DFT results

Within optB86b-vdW, Bi substituting for Se (site 2 of 3) in In4Se3S (P3m1) (8.33% Bi) (remark: doubtful: the moment doesn't fit the electron count, so bands are partly filled on this k-mesh) is found to have a total magnetization of the cell of 0.556 Bohr magnetons and a largest atomic spin magnetic moment of 0.223 Bohr magnetons.